Compound; Space group; Theory; Remark; Highest Γ-point phonon frequency [cm^-1]
LaAu2InO4; C2/m; SevenNet-l3i5 (machine-learned potential); without LO-TO splitting; 600